Computed values

| Formula | Symmetry | Method | Spin-wave bandwidth (linear response) [meV] | Linear-response Curie–Weiss temperature Θ$_{CW}$ [K] | Spin-wave speed c from linear-response exchange parameters [km s⁻¹] | measured |
|---|---|---|---|---|---|---|
| FeTe | Cmme | r²SCAN linear response | 247 | -629 | 73.4 | FeTe (tetragonal, between PbO (B10) and Cu2Sb (C38) types, P4/nmm): Curie-Weiss temperature -130 K (nominal formula, actual composition near FeTe0.9, magnetic susceptibility) |